RbNa₃Br₄ (#166) (temperature: 250) was studied in Boltzmann equation in PET-MAD, on a structure that the potential relaxed and DFT didn't, where its proportion of lattice thermal conductivity due to interband phonon tunnelling at 250 K (Boltzmann transport, machine-learned interatomic potential) equals 11 %, its Γ_4ph/Γ_total of heat-carrying modes (250 K, BTE, ML potential) equals 16 % and its MLIP-BTE mean free path Λ50 at 50% thermal conductivity accumulation at 250 K equals 8.0 nm.